Computed values

## CO2 (carbon dioxide) (P42/mnm), P42/mnm starting geometry
r²SCAN+D3(BJ) results
energy relative to the Pa-3 phase: 8.81 meV atom⁻¹

## MgSe2 (P-3m1)
r²SCAN results
remark: doubtful: it includes the strain energy of another functional's geometry
energy relative to the Pa-3 phase: 498.7 meV atom⁻¹

## stishovite (silica) (P42/mnm)
LDA results
remark: doubtful: it includes the strain energy of another functional's geometry
energy relative to the Pa-3 phase: -350.6 meV atom⁻¹